First-principles data

When rhombohedral RhAlGaFeO6 (#146) is calculated with r2SCAN+U, the theoretical minimum direct energy gap is 1.67 eV.

We ran r²SCAN on a tetragonal CuNiCoCrH4(213) slab (#119) and found that its surface energy per unit area is 1.02 J m-2.